formula & case & method & remark & log10 of the prefactor of the reaction from the adsorbed state in s⁻¹ (250 °C) & log10 of the rate constant of the reaction from the adsorbed state in s⁻¹ (250 °C) \\
\hline
pristine Cu(111) & reaction Ru(tmm)(CO)3 → Ru(tmm)(CO)2* + CO* (Ru(tmm)(CO)3 = tricarbonyl(trimethylenemethane)ruthenium) at a full inhibitor layer of ethanethiol (bound by EtSH → C2H5S* + ½ H2; 6.1 per nm²), less one molecule per cell,, lateral cell area 1.48 nm², under 10 Pa of gas & transition-state theory on r²SCAN+rVV10 & not checked against measurements; a surface atom is drawn up, over an unknown barrier; from a constrained structure, not a true saddle; with estimated vibrations & 13.0 & 0.2 \\
pristine Mo(110) & reaction Ru(EtCp)2 → Ru(EtCp)* + EtCp* (Ru(EtCp)2 = bis(ethylcyclopentadienyl)ruthenium) at a full inhibitor layer of acetylacetone (enol) (bound by Hacac → C5H7O2* + ½ H2; 3.3 per nm²), lateral cell area 1.54 nm², under 10 Pa of gas & transition-state theory on r²SCAN+rVV10 & not checked against measurements; a surface atom is drawn up, over an unknown barrier; from a constrained structure, not a true saddle; with estimated vibrations & 12.9 & -49.8 \\